First-principles data

crystal  space group  case  functional  volume [A^3/atom]
tetragonal WV₂HfO₁₀  P4, tetragonal  at 5 gigapascals  HSE06  12.4
monoclinic Fe₆Pd  C2/m, monoclinic  -  PET-OMat-S (machine-learned potential)  12.3